Simulation summary

γ-MgH2, starting space group Pbcn; DFT (LDA); ΔE relative to the rutile structure: -2.47 meV atom⁻¹